1. PbCd5S2Se4 (Cm), +0.75% axial strain in the [010] direction: r2SCAN me* 0.22 m0